Computed values

1. hydroxylated (101) face of α-cristobalite SiO$_{2}$ with 4.9 OH nm⁻² present as single silanols, band of the bend of OH bonded to Si (mixed with the Si-O stretch of OH bonded to Si; 6 modes per cell) at the reacting site after the step O-H* + MoOCl4 → O-MoOCl3* + HCl, computational cell 1.6 nm² in area: r2SCAN+rVV10 (remark: such values missed their lab check in r2SCAN+rVV10; the product may have lower forms) lower end of the band's harmonic frequency range 863 1/cm, harmonic wavenumber of the highest mode in the band 942 1/cm, harmonic frequency (E ⊥ surface) 903 1/cm, IR frequency in the harmonic approximation, with the E-field along the surface 889 1/cm
2. Si(100)-(2×1)-H phase with all dimers doubly occupied as H–Si–Si–H, band of the skeletal bend at N bonded to two C and Hf (mixed with the skeletal bend at Hf bonded to three N and Si; the higher in wavenumber of 2 such; 2 modes per cell) at the reacting site after the step Si-H* + Hf(NEtMe)4 → Si-Hf(NEtMe)3* + HNEtMe, computational cell 1.2 nm² in area: r2SCAN+rVV10 (remark: the product may have lower forms) lower end of the band's harmonic frequency range 425 1/cm, harmonic wavenumber of the highest mode in the band 434 1/cm, harmonic frequency (E ⊥ surface) 433 1/cm, IR frequency in the harmonic approximation, with the E-field along the surface 425 1/cm
3. (0001) surface of β-Si$_{3}$N$_{4}$ bearing 6.0 OH and 6.0 NH per square nanometer, band of the bend of NH bonded to two Si (mixed with the torsion of OH bonded to Si; bend of OH bonded to Si; the lower in wavenumber of 2 such; 9 modes per cell), computational cell 1.5 nm² in area: r2SCAN+rVV10 (remark: such values missed their lab check in r2SCAN+rVV10) lower end of the band's harmonic frequency range 807 1/cm, harmonic wavenumber of the highest mode in the band 823 1/cm, harmonic frequency (E ⊥ surface) 823 1/cm, IR frequency in the harmonic approximation, with the E-field along the surface 812 1/cm
4. hydroxylated (0001) surface of α-Al$_{2}$O$_{3}$ at a bridging OH coverage of 15.3 nm⁻², band of the antisymmetric deformation of CH3 bonded to Si (6 modes per cell) at the reacting site after the step O-H* + SiMe3Cl → O-SiMe3* + HCl, computational cell 1.4 nm² in area: r2SCAN+rVV10 (remark: such values missed their lab check in r2SCAN+rVV10; the product may have lower forms) lower end of the band's harmonic frequency range 1436 1/cm, harmonic wavenumber of the highest mode in the band 1487 1/cm
5. Ru(0001), with a full layer of H in fcc hollows, band of the in-plane vibration of H bonded to three Ru (the lower in wavenumber of 2 such; 26 modes per cell), 1.0 nm² cell: r2SCAN+rVV10 (remark: such values missed their lab check in r2SCAN+rVV10) lower end of the band's harmonic frequency range 826 1/cm, harmonic wavenumber of the highest mode in the band 908 1/cm
6. (10-10) surface of AlN with one NH$_{2}$ group bonded to each outermost aluminum and one hydrogen atom to each outermost nitrogen, band of the symmetric N-H stretch of weakly hydrogen-bonded NH2 bonded to Al (3 modes per cell) at the reacting site after the step N-H* + HfCl4 → N-HfCl3* + HCl, computational cell 0.9 nm² in area: r2SCAN+rVV10 (remark: noisy force constants; the product may have lower forms) lower end of the band's harmonic frequency range 3468 1/cm, harmonic wavenumber of the highest mode in the band 3480 1/cm
7. Ge(100)-(2×1)-H phase with all dimers doubly occupied as H–Ge–Ge–H, band of the symmetric C-H stretch of CH3 bonded to N (6 modes per cell) at the reacting site after the step Ge-H* + Hf(NMe2)4 → Ge-Hf(NMe2)3* + HNMe2, computational cell 1.3 nm² in area: r2SCAN+rVV10 (remark: the product may have lower forms) lower end of the band's harmonic frequency range 2914 1/cm, harmonic wavenumber of the highest mode in the band 2949 1/cm, harmonic frequency (E ⊥ surface) 2946 1/cm, IR frequency in the harmonic approximation, with the E-field along the surface 2939 1/cm
8. hydroxylated (-111) face of monoclinic-phase HfO$_{2}$ with singly coordinated OH at 2.3 nm⁻² and bridging OH at 2.3 nm⁻², band of the O-H stretch of hydrogen-bonded OH bonded to two Hf (3 modes per cell) at the reacting site before the step O-H* + HfI4 → O-HfI3* + HI, computational cell 1.3 nm² in area: r2SCAN+rVV10 (remark: such values missed their lab check in r2SCAN+rVV10) lower end of the band's harmonic frequency range 3109 1/cm, harmonic wavenumber of the highest mode in the band 3114 1/cm